First-principles data

| formula | system | theory | remark | initial-state O 1s core-level shift (CLS) from the mean O binding energy in the defect-free film [eV] | initial-state O 1s core-level binding energy shift relative to the same atom in the defect-free structure [eV] |
|---|---|---|---|---|---|
| amorphous InGaZnO4 of low density (4.75 g/cm³) | O atom (bonded to 3 In; 3.43 Å from the defect) at an O vacancy holding one H (charge -1; as H on metal; the missing O was bonded to 3 In; nearest metals In at 2.0 Å, In at 2.2 Å, In at 2.3 Å, Ga at 3.2 Å and Zn at 3.6 Å) | r2SCAN | not checked against measurements; a learned potential made the glass; it may ionize in a larger cell; metals trap two of the electrons, and in HSE06 such forms are almost never as stable as charge +1; without the cell's charged background, about 0.2 eV higher per unit of positive charge; with the core hole its sign may differ | -0.33 | -0.20 |